{"formula": "orthorhombic Pb₃CdSSe₃", "sg": "Imm2", "case": "Imm2 order with 50% unlike pairs", "xc": "r2SCAN", "average volume per atom [Å³/atom]": 28.0}
{"formula": "Y6As5S", "sg": "C2/m", "xc": "PBEsol", "heat of formation [eV atom⁻¹]": -1.72}